Calculated properties

At the HSE06 on r²SCAN+rVV10 cells level, amorphous ZrSiO4 (remark: a learned potential made the glass) shows a theoretical HOMO–LUMO gap including tail states of 5.51 eV.